Simulation summary

N (interstitial) at the MoSi₂(110)∥SiC(111) coincidence interface (tetragonal MoSi₂, Si-terminated 3C-SiC), A = 0.71 nm² per solute, coincidence lattice of 4:9 surface meshes, azimuthal rotation 0.1°, SiC strained by -2% and -2.3% | DFT (r2SCAN) (remark: not checked against measurements; an idealized interface, with no sites tried inside the SiC; includes a transfer of charge that parted faces wouldn't have) | E_seg^FS, interstitial solute from bulk MoSi₂ to the SiC fracture surface (negative = bound) -4.66 eV
interstitial N at the coincidence interface of tetragonal MoSi2(110) with N-terminated WC-type TaN(0001), one solute atom per 0.71 nm², matched at 4:9 surface cells, rotated by 0.1°, TaN strained by 2.8% and 2.5% | DFT (r2SCAN) (remark: not checked against measurements; an idealized interface, with no sites tried inside the TaN; the fracture surfaces are metastable; the host has moments that may be an artifact) | E_seg^FS, interstitial solute from bulk MoSi₂ to the TaN fracture surface (negative = bound) -1.94 eV
N interstitial at the coincidence-site-lattice interface between tetragonal MoSi₂(110) and Ti-terminated TiN(111), A = 0.71 nm² per solute, coincidence lattice of 4:9 surface meshes, azimuthal rotation 0.1°, TiN strained by 0.9% and 0.6% | DFT (r2SCAN) (remark: not checked against measurements; an idealized interface, with no sites tried inside the TiN; the conductor would break within itself first) | ΔEFS of an interstitial solute, bulk MoSi₂ site to MoSi₂ fracture surface (negative if bound) -4.69 eV
interstitial O at the coincidence interface of tetragonal MoSi2(110) with β-Si3N4(0001), A = 0.53 nm² per solute, coincidence lattice of 3:1 surface meshes, azimuthal rotation 29.9°, Si₃N₄ strained by 3.1% and 2.8% | DFT (r2SCAN) (remark: not checked against measurements; an idealized interface, with no sites tried inside the Si3N4; the fracture surfaces are metastable) | ΔEFS of an interstitial solute, bulk MoSi₂ site to MoSi₂ fracture surface (negative if bound) -4.63 eV